Calculated properties

Task: estimate the HSE06 result for pseudobrookite-type Ga2TiO5.
Answer: calculated smallest valence-to-conduction band separation at the same k-point 4.78 eV, theoretical density 5.02 g cm⁻³ and E_hull (compound itself excluded from the hull) 40 meV/atom

Task: estimate the HSE06 result for Ca17PbGa18Se18S27 (space group P3m1).
Answer: calculated bandgap energy 1.44 eV

Q: What does r²SCAN give for the ScZr3N (100) surface (space group Pm-3m)?
A: The r²SCAN adsorption energy E_ads of molecularly adsorbed H2 is -0.55 eV.

As measured, Ta2N (P63/mmc) has a Young's modulus of 350 GPa (as-sputtered, less dense than annealed film, on sapphire, nanoindentation).
Q: What does r²SCAN give for Ta2N (space group P-31m)?
A: The rigidity modulus is 162 GPa and the modulus of elasticity is 413 GPa.